Calculated properties

Calculations on ScNbO4 [C2/c, no. 15] with GGA-PBEsol yield a B0 of 163 GPa.
With SevenNet-0 (machine-learned potential), we obtain for Na3TaS4 [I-42m, no. 121] an arithmetic mean of the Voigt and Reuss shear moduli of 5.30 GPa, an E_Hill of 14.73 GPa, an elastic stiffness constant C11 of 27.17 GPa, an elastic stiffness constant C12 of 17.77 GPa, an elastic stiffness constant C13 of 19.75 GPa and an elastic stiffness constant C33 of 32.31 GPa.
With GGA-PBEsol, we obtain for FeHfF6 [R-3m, no. 166] a V/N of 16.5 Å3/atom.
Calculations on Pd3In2S2 [R-3m] with PBEsol+DMFT yield a largest persistent d-electron local moment in the paramagnet of 0.038 μB, a largest instantaneous d-shell magnetic moment of 0.788 μB and a quasi-particle mass in units of the bare band mass of 1.034.
Calculations on Sc2CoNi5B4 [Cmmm, no. 65] with MACE-MPA-0 (machine-learned potential) yield a formation energy from the elements of -0.53 eV atom⁻¹.
Calculations on CaMg2NBi [P4/mmm, no. 123] with MN15 yield a theoretical energy band gap of 1.65 eV.
Calculations on W2AlC [P63/mmc, no. 194] with HSE12s yield an electronic DOS in a window of about ±0.2 eV centered on the Fermi energy of 0.461 states/eV per atom.
Calculations on Pb3HgSe2Te2 [P3m1, no. 156] with HSE12 yield a theoretical energy band gap of 1.43 eV.